| Compound | Symmetry | Functional | Remark | Heat of formation [eV atom⁻¹] |
|---|---|---|---|---|
| PdHfGe2 | P4/mmm | SCAN | doubtful: it includes the strain energy of another functional's geometry | -0.50 |
| NiPd2 | I4/mmm | hybrid DFT (HSE06) | - | -0.24 |
| GaV2C | R3m | BLYP | doubtful: it includes the strain energy of another functional's geometry | -0.48 |
| TaTiWMo | F-43m | mBEEF | - | -0.07 |
| YSc2Pd3 | P4/mmm | PET-OMat-S (machine-learned potential) | - | -0.88 |
| Ti2LuYN2O4 | C2 | r2SCAN+D3(BJ)-ATM | - | -2.99 |
| W2Al | P63/mmc | SevenNet-l3i5 (machine-learned potential) | - | 0.18 |
| InPt2Sc | P63/mmc | hybrid DFT (HSE06) | doubtful: it includes the strain energy of another functional's geometry | -1.07 |
| LuHAt2 | P63/mmc | r2SCAN+D3(BJ) | - | -1.26 |
| ordered Mg0.8Cd0.2S | I-4m2 | hybrid DFT (HSE06) | doubtful: it includes the strain energy of another functional's geometry | -1.41 |
| Sc2SiTe | R3m | DFT-PBEsol | - | -0.93 |
| Ga3AlP2Sb2 | P3m1 | DFT (LDA) | - | -0.26 |
| ZnIn2Se4 | R3m | SevenNet-l3i5+D3(BJ) (machine-learned potential) | - | -0.51 |
| YFBr2 | P63/mmc | DFT (LDA) | - | -2.99 |
| IrPd2NiGe2 | P-4m2 | MS2 | doubtful: it includes the strain energy of another functional's geometry | -0.42 |
| RbNaZn2As2 | P-3m1 | r2SCAN+D4 | doubtful: it includes the strain energy of another functional's geometry | -0.54 |